DD-RSH-CAM run on cristobalite-like GeSe2 (space group I-42d), Cr on Ge's site finished: distance between Cr and its nearest neighbor Se in the +1 charge state = 2.43 angstrom, off-center displacement of Cr (charge state +1) = 0.01 angstrom, distance between Cr and its nearest neighbor Se in the 0 charge state = 2.36 angstrom, off-center displacement of Cr (charge state 0) = 0.01 angstrom, distance between Cr and its nearest neighbor Se in the -1 charge state = 2.41 angstrom, off-center displacement of Cr (charge state -1) = 0.23 angstrom